Calculated properties

r2SCAN gives TaNb₆Rh in Amm2, orthorhombic a reflectance (λ = 450 nm) of 58 %, a reflectance (λ = 550 nm) of 65 %, a reflectance (λ = 633 nm) of 66 % and a reflectance (λ = 650 nm) of 66 %.
r²SCAN+rVV10 predicts that GeBrCl in P-1 has a volume per atom of 28.4 Å3/atom.
r²SCAN+rVV10 predicts that C₂₀H₁₂ClNO₄S in P1̄, triclinic has a shortest C–H distance of 1.08 Å, a shortest C–O distance of 1.22 Å, a nearest-neighbour spacing d(C–C) of 1.35 Å, a shortest C–N distance of 1.38 Å, a shortest C–Cl distance of 1.74 Å and a shortest C–S distance of 1.75 Å.
r2SCAN gives ScZr₂AlC in P4/mmm, tetragonal an elastic stiffness C11 of 302 GPa, an elastic stiffness C12 of 60.7 GPa, an elastic stiffness C13 of 48.3 GPa, an elastic stiffness C33 of 261 GPa, an elastic stiffness C44 of 86.4 GPa and an elastic stiffness C66 of 79.6 GPa.